Calculated properties

formula; symmetry; method; modulus of rigidity (G) [GPa]; elastic modulus [GPa]
cupric telluride; P3m1, no. 156; r2SCAN; 13; 36
Ba2IrTaO6; Fm-3m, no. 225; r2SCAN; 96.5; 247
LiRe3N6; P63/mcm, no. 193; r2SCAN; 63; 160
Ba5W4O15; P63/mmc, no. 194; r2SCAN; 54; 141
Mg6Ti9N16; R-3m; r2SCAN; 138; 338
Ba2Nd2Hg2H; I-4, no. 82; r2SCAN+rVV10; 15; 40
KNaZnSiSe4; P4/nbm; r2SCAN+rVV10; 19; 48
rhombohedral KNbO3; R3m; r2SCAN+rVV10; 45; 123
Li3CuHgZnSnSiS8; P1; r2SCAN; 22; 58
TaSiAs; P4/nmm, no. 129; r2SCAN; 110; 271
Cs2CdSnO4; I-4, no. 82; r2SCAN; 15.2; 41.2
EuMg2Au4; I4/mmm; r2SCAN; 31; 82
Ti2TaMoC4; P63/mmc, no. 194; r2SCAN; 205; 502
K2Pd6Si; Fm-3m, no. 225; r2SCAN; 14; 40
Ta2W2C3; I4/mmm, no. 139; r2SCAN; 206; 511
TaNb2C2; R-3m; r2SCAN; 147; 373
Cs3Al11O18; P-3m1; r2SCAN+rVV10; 53; 137
Na2LiBa4AgTe4F4; P-4m2, no. 115; r2SCAN+rVV10; 23; 58
ZnGaIO6; P321, no. 150; r2SCAN+rVV10; 77; 202
antiferroelectric PMW; -; r2SCAN+rVV10; 64; 160
Sc4S4Br; I4/m, no. 87; r2SCAN; 51; 125
keithconnite (Pd20Te7); -; r2SCAN; 23; 66
K2ZnZrSe4; Cm, no. 8; r2SCAN+rVV10; 22; 57
NaYS2; R-3m; r2SCAN+rVV10; 35; 86
YPt2Sn; P63/mmc; r2SCAN; 54; 144
MnFe4Co6Si; C2/m; r2SCAN; 122; 307
BaSrTeO5; Pnma, no. 62; r2SCAN; 51; 129
RbRh8Al6Te2; P4/mmm, no. 123; r2SCAN; 52; 129
Ca3MoO6; R-3; r2SCAN+U; 52; 135
Sr8Fe7WO24; Pm-3m, no. 221; r2SCAN+U; 100; 249
VRu5Ir2; Amm2, no. 38; r2SCAN; 205; 510
BiSiS3; R-3; r2SCAN+rVV10; 15; 38